According to SCAN+rVV10, a Ge_Sn center (site 1 of 2) in SnS₂ (tin(IV) sulfide) [R3̄m] (1 out of 12) (remark: doubtful: it includes the strain energy of another functional's geometry) has a substitution energy of 0.85 eV.